reaction Ru(EtCp)* + O* → Ru* + cyclo[C(CH2CH3)(O)CHCHCHCH]* on Ru(0001) | optB88-vdW//rev-vdW-DF2 (remark: the same calculation in rev-vdW-DF2 missed its lab check; only an estimate, as no saddle converged) | ETS − EIS, with the reactants adsorbed separately as the initial state: 2.34 eV
the reaction MoO2Br2* + Si* → MoO2Br* + SiBr* on Mo(111) | RPBE//rev-vdW-DF2 (remark: a reactant or product has no intact minimum) | ETS − EIS, with the reactants adsorbed separately as the initial state: 0.80 eV
H transfer from NH₃* to hfac* to form Hhfac* and NH₂* on the Ir(211) surface, Hhfac: hexafluoroacetylacetone (enol), hfac: hexafluoroacetylacetonate | r2SCAN+rVV10//rev-vdW-DF2 (remark: the same calculation in rev-vdW-DF2 missed its lab check; a lower minimum lies just before the saddle) | ETS − EIS, with the reactants adsorbed separately as the initial state: 1.26 eV
reaction Ni(CH2CHCH2)(Cp)* + H* → Ni(CH2CHCH2)* + CpH* on Ni(111) | rev-vdW-DF2 (remark: this method missed its lab check; the path may rise further; a lower path, on which other bonds change too, may exist; only an estimate, as no saddle converged) | ETS − EIS, with the reactants adsorbed separately as the initial state: 0.48 eV
the reaction H2O2* + Cl* → OOH* + HCl* on Rh(111) | rev-vdW-DF2 (remark: this method missed its lab check; only an estimate, as no saddle converged; the top lies below the separated reactants or products) | ETS − EIS, with the reactants adsorbed separately as the initial state: 1.20 eV
CHC* + O* → C2* + OH* on Cu(111) | RPBE//rev-vdW-DF2 | ETS − EIS, with the reactants adsorbed separately as the initial state: 0.87 eV
the reaction Ti(CH3)Cl3* + H* → TiCl3* + CH4* on Si-terminated C54-TiSi2(111) | optB88-vdW//rev-vdW-DF2 (remark: the same calculation in rev-vdW-DF2 missed its lab check) | ETS − EIS, with the reactants adsorbed separately as the initial state: 0.90 eV
elementary step AlH(CH₃)₂* + TiI₄* → AlH(CH₃)₂I* + TiI₃* on the Al-terminated (110) surface of γ-TiAl | r2SCAN+rVV10//rev-vdW-DF2 (remark: the same calculation in rev-vdW-DF2 missed its lab check; the energy of spin polarization is rev-vdW-DF2's; an adsorbed state has a lower form, perhaps behind a barrier; close to its periodic image, so may depend on the cell's size; only an estimate, as no saddle converged; the slab's lower magnetic state isn't used; the top lies below the separated reactants or products) | ETS − EIS, with the reactants adsorbed separately as the initial state: -1.53 eV